Simulation summary

## Cu (111), bare, reaction C2F3O2* → C2F3O* + O* at a full inhibitor layer of CF3COOH (bound by CF3COOH → C2O2F3* + ½ H2; 6.1 per nm²), A = 1.48 nm² per cell
RPBE//r2SCAN+rVV10 results
remark: r2SCAN+rVV10 missed its lab check on layers' densities and losses; other bonds change too; the products may lie far above their lowest places
reaction energy to the adsorbed products: 2.41 eV